First-principles data

We ran r²SCAN+rVV10 on LiSrAs in P6_3/mmc, No. 194 and found that its bulk modulus is 44 GPa.